At the r2SCAN+rVV10 level, Cd2SnGeP3As [P1] (remark: doubtful: it includes the strain energy of another functional's geometry) shows an E_form of -0.14 eV/atom.